Simulation summary

Compound	Space group	System	experiment	Method	Theoretical band gap [eV]
HfZrTi₂NbN₅	Imm2, orthorhombic	+1% uniaxial deformation along [010]	-	DFT (r2SCAN)	0.00
cubic BaTiO3	Pm-3m	at 6 GPa	BaTiO3 (Pm-3m) at ambient pressure: band gap 3.41 eV (thermal gap from high-temperature equilibrium conductivity (above 600 C), conductivity minimum vs PO2)	TPSS	2.02